Computed values

Formula	Symmetry	Case	Functional	Electron work function [eV]
BaNiGa$_2$	R$\bar{3}$m, rhombohedral	(11$\bar{2}$0)-oriented surface, 4.1 Å film	HSE06 hybrid DFT	3.0